We ran r2SCAN+U on NiCuLiF5 (C2/c) and found that its ΔHf is -2.29 eV/atom.

When Al2NiMg (Cmcm) is calculated with DFT (PBE), the ΔHf is -0.37 eV/atom.

We ran HSE06 hybrid DFT on Pb2MgF6 (C2/c) and found that its ΔHf is -2.81 eV/atom.

When Sr2FeO5B (P-421m) is calculated with r2SCAN+U, the ΔHf is -2.73 eV/atom.

We ran r2SCAN+rVV10 on Mn3NaO6 (Cmcm) and found that its ΔHf is -2.09 eV/atom.

We ran DFT (PBE) on A15 vanadium-gallium (NSP calculation) and found that its ΔHf is -0.17 eV/atom.

When CdHgAsI (P2/m) is calculated with r2SCAN+rVV10, the ΔHf is -0.30 eV/atom.

We ran r2SCAN meta-GGA on CdAgCsH4 (F-43m) and found that its ΔHf is -0.04 eV/atom.